First-principles data

When Ti2Zn3Al3 [Pmmm] is calculated with GGA-PBEsol, the near-Fermi-level density of states (DOS, window half-width ≈ 0.2 eV) is 0.367 states/eV per atom.